Calculated properties

Formula  Symmetry  Method  Result
orthorhombic LiRhTiO<sub>4</sub>  No. 74  r2SCAN  mean Bader charge (Li) 0.91 e; mean Bader charge (Rh) 1.33 e; mean Bader charge (Ti) 2.32 e; mean Bader charge (O) -1.14 e
orthorhombic K<sub>3</sub>B<sub>3</sub>O<sub>4</sub>(OH)<sub>4</sub>·2H<sub>2</sub>O  No. 36  r2SCAN shifted to the HSE06 gap  refractive index at long wavelengths 1.52; electronic permittivity 2.30; refractive index at 589 nm 1.53; birefringence at long wavelengths 0.033; birefringence at 589 nm 0.034; Abbe number 86
BiNiO3  R3  r2SCAN+U  bulk modulus 119 GPa
tetragonal BaCuAs  No. 109  r2SCAN+rVV10  electron effective mass 0.13 electron masses
trigonal NaInNpCl<sub>6</sub>  No. 163  r2SCAN+rVV10 shifted to the HSE06 gap  refractive index at long wavelengths 1.90; electronic permittivity 3.59; refractive index at 589 nm 2.25; birefringence at long wavelengths 0.006; birefringence at 589 nm 0.032; onset of direct absorption at 1 per μm 2.16 eV
triclinic C<sub>13</sub>H<sub>14</sub>BrNO<sub>2</sub>S<sub>2</sub>  No. 2  r2SCAN+rVV10  hole mass (at 8° from a) 7.7 m_e; hole mass (at 6° from c) 15 m_e; hole mass (at 7° from the normal to the ac plane) 31 m_e
Ta2Cr4Al3C3  C2/c  r2SCAN  resistivity times mean free path along worst axis 90.1 ×10⁻¹⁶ Ω m²
monoclinic Na<sub>2</sub>FeIrO<sub>6</sub>  No. 8  r2SCAN+U  nearest neighbours (Ir–O) 1.88 Å; nearest neighbours (Fe–O) 1.95 Å; nearest neighbours (Na–O) 2.29 Å